DFT results

At the DFT-r2SCAN level, Ni2RhBi4 [C2/m] shows an elastic stiffness C46 of 8.8 GPa.
According to DFT-r2SCAN, BaInSn [Imm2] has a Sn 5s PDOS per atom integrated over occupied states of 1.4, a tin 5s band centre (filled states only, Fermi level at zero) of -7.56 eV, a Sn 5p PDOS per atom integrated over occupied states of 3.4 and a tin 5p band centre (filled states only, Fermi level at zero) of -2.18 eV.
At the r2SCAN+rVV10 level, phosphorus pentachloride [C2/m] shows a G-modulus of 4.9 GPa, an elastic modulus of 13.3 GPa, a Poisson's ratio ν of 0.36, a mass density of 2.33 g/cc, a bulk modulus B of 14.8 GPa and a universal elastic anisotropy index of 5.9. Experiment gives PCl5 (P4/n) a density of 2.12 g/cm³ (298 K).
At the DFT-r2SCAN level, SrCa4P8 [C2/m] shows an electron DOS mass mde of 1.6 m_e, an effective density of states for electrons at T = 300 K of 5e+19 cm⁻³, a CB1–CB2 separation of 0.30 eV, an effective hole mass of 0.77 m_e, a hole density-of-states effective mass of 1.4 m_e and a valence band effective density of states Nv at 300 K of 4.2e+19 cm⁻³.
At the DFT-HSE06 level, Ba2CeGaS5 [Cmc2_1] shows a calculated direct band gap of 2.11 eV.
According to r2SCAN+U, CaMnF5 [P2_1/c] has a largest sphere-integrated spin magnetic moment of 3.26 μ_B, a mean spin-splitting energy over the uppermost 1 eV of the occupied bands of 0.005 eV and a mean spin-splitting energy over the first 1 eV of the unoccupied bands of 0.001 eV.
At the r2SCAN+rVV10 shifted to the HSE06 gap level, LiGeN [P6_3mc] shows a refractive index for 589 nm light polarised normal to the c axis of 3.02 and a nc(589 nm) of 2.57.
According to DFT-r2SCAN, MoRu3Ga2 [P4/mmm] has a Mo 4d PDOS per atom integrated over occupied states of 5.0, a molybdenum 4d band centre (filled states only, Fermi level at zero) of -3.33 eV, a Ru 4d PDOS per atom integrated over occupied states of 7.4, a ruthenium 4d band centre (filled states only, Fermi level at zero) of -2.61 eV, a Ga 4s PDOS per atom integrated over occupied states of 1.0 and a gallium 4s band centre (filled states only, Fermi level at zero) of -7.64 eV.
At the r2SCAN+rVV10 level, Sb-121 Mossbauer data on ordered Cs0.5Rb1.5AgSb [Pm] shows a ⟨δ⟩ relative to InSb of 1.04 mm/s.
At the DFT-r2SCAN level, Y4PdAl [F-43m] shows a perceptual lightness L* of 79, a CIELAB red-green coordinate a* of 0.00, a CIELAB b* of -1 and a chroma (C*ab) of 1.
According to r2SCAN+U, LiFeV(PO4)2F2 [P1] has a mh at 12° to [100] of 19 m_e and a mh at 14° to the (001) plane normal of 43 m_e.
At the DFT-r2SCAN level, SnSbO4 [Cmmm] shows an energy separation between the two highest valence bands of 2.98 eV.
According to r2SCAN+U, RbTlPuCl6 [Cc] has a zz component of the Rb electric-field-gradient tensor in its principal axis system of 0.90 ×10²¹ V/m², a quadrupole asymmetry parameter for rubidium of 0.25, an absolute value of the nuclear quadrupole coupling constant of rubidium of 2.91 MHz, a maximum rubidium nuclear quadrupole resonance (NQR) frequency of 1.47 MHz, a zz component of the Tl electric-field-gradient tensor in its principal axis system of 1.80 ×10²¹ V/m² and a quadrupole asymmetry parameter for thallium of 0.29.
According to r2SCAN+rVV10, C18H20N2Se2 [P-1] has a zz component of the N electric-field-gradient tensor in its principal axis system of -8.72 ×10²¹ V/m², a quadrupole asymmetry parameter for nitrogen of 0.21, an absolute value of the nuclear quadrupole coupling constant of nitrogen of 4.31 MHz, a maximum nitrogen nuclear quadrupole resonance (NQR) frequency of 3.46 MHz, a zz component of the Se electric-field-gradient tensor in its principal axis system of -51.0 ×10²¹ V/m² and a quadrupole asymmetry parameter for selenium of 0.65.
At the DFT-r2SCAN level, BeTe [P42/mnm] shows a bandgap (r2SCAN, SOC not included) of 2.31 eV. As measured, BeTe (F-43m) has a band gap of 2.8 eV (indirect).
According to DFT-r2SCAN, YZrGa [I4/mmm] has a mass density of 5.82 g/cc.
According to DFT-r2SCAN, ordered Hf0.5Ti0.5Cr2 [F-43m] has a perceptual lightness L* of 85, a CIELAB red-green coordinate a* of -1, a CIELAB b* of 5 and a chroma (C*ab) of 5.
According to r2SCAN+U, SrCuTeO5 [C2/c] has a magnitude of the Cu spin magnetic moment with spin-orbit coupling of 0.70 μ_B.
At the r2SCAN+rVV10 level, C17H13NO4 [P2_1] shows an electron effective mass m* of 7.70 m_e.
At the DFT-r2SCAN level, Ra3Al2Ge2 [Immm] shows an imaginary part of the interband dielectric function at 3 eV of 13 and an imaginary part of the interband dielectric function at 5 eV of 5.2.
According to DFT-r2SCAN, YCuO3 [Pbcm] has a mh* along c of 1.1 m_e, a hole eff. mass (b direction) of 1.4 m_e and an a-axis hole mass mh,a of 2.8 m_e.
According to DFT-r2SCAN, MgIn2Ga6 [P6/mmm] has an imaginary part of the interband dielectric function at 0.5 eV of 232, an imaginary part of the interband dielectric function at 0.75 eV of 115, an imaginary part of the interband dielectric function at 1 eV of 61, an imaginary part of the interband dielectric function at 1.25 eV of 30, an imaginary part of the interband dielectric function at 1.5 eV of 21 and an imaginary part of the interband dielectric function at 2 eV of 13.
At the r2SCAN+U level, MgFe3(PO4)3 [P1] shows an energy above the convex hull of 89 meV per atom and a mass density of 3.04 g/cc.
At the DFT-r2SCAN level, BaPdTeO6 [P312] shows a zz component of the Ba electric-field-gradient tensor in its principal axis system of -16.8 ×10²¹ V/m², a quadrupole asymmetry parameter for barium of 0.00, an absolute value of the nuclear quadrupole coupling constant of barium of 95.7 MHz, a maximum barium nuclear quadrupole resonance (NQR) frequency of 47.8 MHz, a zz component of the Te electric-field-gradient tensor in its principal axis system of 4.98 ×10²¹ V/m² and a quadrupole asymmetry parameter for tellurium of 0.00.